PBEsol on HSE06 geometries run on Ge, Ga-vacancy complex (V_Ge–Ga_Ge), at the measured lattice, charge 0, spin 1/2, about Cs symmetry, nucleus: Ge with 4 Ge at 2.45 to 2.47 Å, 4.15 Å from the atom with the most spin (remark: sensitive to the k-mesh; rough, as it's sensitive to the k-mesh; the isotropic part lacks core polarization) finished: isotropic hyperfine coupling A_iso of the ⁷³Ge nucleus = -12.2 MHz, uniaxial part (A∥ − A_iso)/2 of the Ge-73 hyperfine tensor = -1.25 MHz